| Formula | Case | Theory | Remark | Result |
|---|---|---|---|---|
| the reaction Co(Me-amd)2* → Co(CH3NC(CH3)NCH2)(Me-amd)* + H* on Co(0001) | Me-amd: N,N'-dimethylacetamidinate | r2SCAN+rVV10//rev-vdW-DF2 | the same calculation in rev-vdW-DF2 missed its lab check; its magnetic state may differ from rev-vdW-DF2's; may be bound too weakly, as this method favours another spin | activation barrier from the adsorbed reactant 0.83 eV; energy of the transition state relative to the gas-phase reactant -2.72 eV |
| layer of adsorbed C6H6 on aluminum-terminated Al3Ti (110) | supercell area of 1.87 nm² | rev-vdW-DF2 | at best metastable in rev-vdW-DF2; a forced packing, past saturation | work function (4.3 per nm²) 4.17 eV |
| InGaZnO4 (amorphous) | Ga atom (bonded to 4 O; 3.67 Å from the defect) at an O vacancy holding one H (charge -1; as H on metal; the missing O was bonded to 1 In, 1 Ga and 1 Zn; nearest metals In at 1.6 Å, Ga at 1.7 Å, Zn at 2.5 Å, Zn at 2.7 Å and Ga at 3.7 Å) | r²SCAN | not checked against measurements; a learned potential made the glass; metals trap two of the electrons, and in HSE06 such forms are almost never as stable as charge +1; without the cell's charged background, about 0.2 eV higher per unit of positive charge; with the core hole its sign may differ | initial-state Ga 1s binding-energy shift (relative to its element's mean in the defect-free film) -0.46 eV; initial-state Ga 1s binding-energy shift (relative to the same atom without the defect) 0.01 eV |
| H interstitial in amorphous In-Ga-Zn-O (In:Ga:Zn = 2:1:1) | charge -1, H coordinated by Zn at 1.63 Å and In at 1.83 Å, nearest-neighbour O of H at 2.46 Å | r²SCAN | a learned potential made the glass; this method's wavenumbers just missed their lab check | highest harmonic wavenumber of H 1809 cm-1; Bader charge of H -0.42 e |
| ZrO2 in the polar orthorhombic Pca2_1 structure with Gd replacing 6.25% and Si replacing 3.12% of the cations, charge-balanced by vacancies on 1.56% of the O sites | no applied stress, one quasirandom Zr29Gd2SiO63 supercell, single-domain homogeneous reversal, Pbcm-mediated, O crossing from one side of the cation planes to the other | r2SCAN+rVV10 | 4f levels left out | volume per cation site (at the transition state) 33.37 Å³; computed band gap (at the transition state) 3.92 eV |
| amorphous In-Ga-Zn oxide (In:Ga:Zn = 2:2:1) | O atom (bonded to 2 In and 1 Ga; to 2 In and 2 Ga without the defect; 2.96 Å from the defect) at interstitial H (charge +1; as a hydroxyl; nearest metals In at 2.4 Å, In at 2.6 Å, Ga at 2.7 Å, In at 3.1 Å and In at 3.3 Å) | LAK on r2SCAN geometries | such values missed their lab check; a learned potential made the glass; includes a lasting rearrangement of the glass | quadrupole coupling C_Q of ¹⁷O -4.21 MHz |
| clean Si(100)-p(2×2) surface with asymmetric dimers | surface Si atom (bonded to 3 Si, and to Si of the adsorbate; 0.3 Å below the adsorbate-free surface's top heavy atom) beside reacted SiH3(NMe2) (split into SiH3 (on Si) and C2H6N (on Si)), at a coverage of 0.85/nm² | r2SCAN ΔSCF on r2SCAN+rVV10 geometries | its lab check passed, but had no case like this; other products may be lower | core-level Si 2p3/2 binding energy (from the vacuum level of the adsorbate-free surface, calibrated to one measured line) 104.14 eV; core-level Si 2p3/2 binding-energy shift (relative to the substrate's own line) -0.11 eV; initial-state part of the Si 2p3/2 shift (relative to the substrate's own line) -0.25 eV; final-state (screening) part of the Si 2p3/2 shift (relative to the substrate's own line) 0.14 eV |
| amorphous phase of SiO2 | one H2 molecule, at the migration bottleneck of one glass model, inside a ring with 9 Si and 9 O members, centred 2.6 Å from the nearest atom before gas insertion, tightest contact 2.39 Å from guest H to host O | transition-state theory on r2SCAN+rVV10 | not checked against measurements; a learned potential made the glass; one of the path's saddles is unconfirmed, so the barrier may be too low; uncertain by an order of magnitude or more | log10 of the permeability in mol/(m s Pa) (that cell's, dilute gas, 25 °C) -13.0; log10 of the permeability in mol/(m s Pa) (that cell's, dilute gas, 200 °C) -12.7; log10 of the permeability in mol/(m s Pa) (that cell's, dilute gas, 400 °C) -12.5; log10 of the permeability in mol/(m s Pa) (that cell's, dilute gas, 900 °C) -12.1 |
| clean copper (111) surface | reaction [C6H6N]* + HfCp2Cl2 → Cl* + [C6H6N]Hf(C5H5)2Cl (HfCp2Cl2 = dichlorobis(cyclopentadienyl)hafnium) at a full inhibitor layer of aniline (bound by aniline → C6H6N* + ½ H2; 5.4 per nm²), less one molecule per cell,, surface cell area 1.48 nm² | rev-vdW-DF2//r2SCAN+rVV10 | not checked against measurements; a surface atom is drawn up, over an unknown barrier | reaction energy (from the separated reactants to the adsorbed products) 0.90 eV; reaction energy (from the separated reactants to the separated products) 2.09 eV |
| the gas-phase dissociation ZnMe2(NH3) → ZnMe(NH3) + CH3 | - | r2SCAN-D4//ωB97X-D3(BJ) | not checked against measurements | bond dissociation energy at 0 K 2.95 eV |
| gas-phase reaction [GaH2(NH2)]2 → 2 GaH2(NH2) | - | ωB97M(2)//PBE0-D3(BJ) | not checked against measurements | dissociation enthalpy at 298 K 190.0 kJ/mol |
| amorphous phase of In-Ga-Zn-O with 3:1:1 cation stoichiometry | O atom (bonded to 2 In and 2 Ga; 3.59 Å from the defect) at an O vacancy (charge +2; the missing O was bonded to 2 In and 2 Zn; nearest metals Zn at 2.2 Å, In at 2.4 Å, In at 2.5 Å, Zn at 2.7 Å and Ga at 3.4 Å) | LAK on r2SCAN geometries | such values missed their lab check; a learned potential made the glass | quadrupole coupling C_Q of ¹⁷O 4.69 MHz |
| gas-phase dissociative ionization e⁻ + HfCpCl → HfCl⁺ + Cp + 2 e⁻ | - | B2GP-PLYP-D3(BJ)//ωB97X-D3(BJ) | not checked against measurements; a ground state's spin is unsure | thermochemical threshold energy at 0 K 11.73 eV |
| gas-phase dissociative ionization e⁻ + VMe3 → VMe2 + CH3⁺ + 2 e⁻ | - | ωB97M-V//ωB97X-D3(BJ) | not checked against measurements | thermochemical threshold energy at 0 K 12.02 eV |
| clean AlN(10-10) surface | C atom (in C3H9Si; bonded to 3 H and Si, and to Al of the surface) of reacted SiMe4 (split into C3H9Si (on Al and N) and CH3 (on Al)), at a coverage of 1.08/nm² | HSE06 ΔSCF on r2SCAN+rVV10 geometries | not checked against measurements; other products may be lower | core-level C 1s binding-energy shift (relative to C bonded to 3 H and Si in gaseous SiMe4) 0.08 eV |
| short-circuited Mo(110)/Hf0.5Zr0.5O2(001)/Mo(110) capacitor with a polar Pca2_1 film | 8 cation planes thick, ordered alloy, bcc Mo strained to fit the film, abrupt single-domain model, polarization counted from cubic fluorite, polarized from bottom to top, with one O moved from the film's outermost layer into the electrode at the top interface, one per 79 Å², neutral cell | r2SCAN+rVV10 | not checked against measurements | number of electrons that the defect gives the bottom electrode's own atoms (Bader) -0.05; number of electrons that the defect gives the top electrode's own atoms (Bader) -0.18; Bader charge of the moved O -1.14 e; depth of the moved O past the electrode's first metal plane 1.09 Å |
| gas-phase reaction Nb(iBu)Cl4 → NbCl4 + iBu | - | r2SCAN-D4//PBE0-D3(BJ) | not checked against measurements | bond dissociation enthalpy at 298 K 151.4 kJ/mol |
| [HfCl3(OH)(H2O)2](aq) | octahedral, S = 0 | ωB97M-V/SMD//B3LYP-D4 with no outer waters | - | intrinsic atomic orbital charge on Hf 1.36 e; mean intrinsic atomic orbital charge per Cl ligand -0.48 e; intrinsic atomic orbital charge on the hydroxide ligand -0.32 e; mean intrinsic atomic orbital charge per water ligand 0.20 e; intrinsic atomic orbital charge on the most positive H 0.447 e |
| gaseous PhCHO | name: benzaldehyde | ωB97M-V//ωB97X-D3(BJ) | not checked against measurements | vertical electron affinity 0.06 eV; anion vertical detachment energy 0.57 eV |
| silicon nitride wet-etch step in which water, aided by H2SO4, cleaves the Si-N bond of the model cluster SiF3-NHSiH3 in aqueous solution | associative mechanism, 3 additional explicit waters, preformed etchant complex at 1 mol/L | r2SCAN-D4/SMD//B3LYP-D4 | this method missed its lab check; rough, as its top isn't a saddle; ωB97M-V's Si-N barriers are far below those from measured etch rates | Gibbs energy barrier at 25 °C (largest rise from the reactants or any minimum reached first) 43.4 kJ/mol; log10 of the Eyring rate per bond in s⁻¹ (25 °C, 1 mol/L of preassociated etchant) 5.2 |
| amorphous phase of In-Ga-Zn-O with 2:1:2 cation stoichiometry | O atom (neighbours Ga at 1.85 Å (which has 3 O), Zn at 2.11 Å (5 O), Zn at 2.15 Å (5 O), In at 2.30 Å (5 O); 2.78 Å from the defect) at an O vacancy (charge +1; the missing O was bonded to 2 In, 1 Ga and 1 Zn; nearest metals Ga at 1.8 Å, Zn at 1.9 Å, In at 2.7 Å, In at 2.8 Å and Zn at 3.3 Å) | r²SCAN | not checked against measurements; a learned potential made the glass; this form is never the stable one in HSE06 | isotropic ¹⁷O hyperfine coupling -33.5 MHz; principal ¹⁷O hyperfine value (smallest in size) -24.3 MHz; principal ¹⁷O hyperfine value (middle in size) -24.6 MHz; principal ¹⁷O hyperfine value (largest in size) -51.5 MHz |
| gaseous Co(CO) | name: carbonylcobalt | r2SCAN-D4//ωB97X-D3(BJ) | - | electronic energy of the quartet relative to the doublet 0.32 eV |
| Y single atom on freestanding 1H-MoS2 (monolayer) with a 21.8° tilt grain boundary of 5-7 dislocation cores and S-S bonds | where the adatom comes to rest | r2SCAN+rVV10 | - | Bader charge of Y 1.87 e; Hirshfeld moment of Y 0.00 μB; net spin moment 1 μB; shortest Y-S distance 2.51 Å; shortest Y-Mo distance 3.24 Å |
| 4H-SiC | phosphorus at the carbon position, polytype 4H, cubic (k) C site, charge state +1, direction-averaged, carrier scattering of phonons omitted | PBEsol (partly with r2SCAN force constants) + T-matrix and Boltzmann transport | the same calculation in r2SCAN missed its lab check on dopants that give free carriers; the defect's scattering is probably a little low | lattice thermal conductivity at 300 K (1e17 defects/cm³) 425 W/(m K); lattice thermal conductivity at 300 K (1e18 defects/cm³) 421 W/(m K); lattice thermal conductivity at 300 K (1e19 defects/cm³) 389 W/(m K); lattice thermal conductivity at 300 K (1e20 defects/cm³) 276 W/(m K); lattice thermal conductivity at 300 K (1e21 defects/cm³) 144 W/(m K) |